(100)-oriented Pb8Zr4Ti3SnO24 surface (space group I4mm) / r²SCAN / ionization potential (IP) 5.5 eV
TmAgTe2 (space group P-3m1), (10-11) surface / r2SCAN+rVV10 (remark: 4f levels left out) / ionization potential (IP) 5.3 eV
Bi3InO7 (space group C2221), (130) surface / r²SCAN / ionization potential (IP) 5.0 eV
(11-1)-oriented Au2C3S3 surface (space group C2/m) / r²SCAN / ionization potential (IP) 5.4 eV